Calculated properties

AcRhSi3 (actinium rhodium silicide) (Cmcm), (100) slab; r2SCAN; workfunction: 4.00 eV
Sn2(AsO4)(PO4)(OH)2·2H2O (P1); G0W0 from r2SCAN; computed difference between the direct and fundamental G0W0 band gaps without excitonic effects: 0.02 eV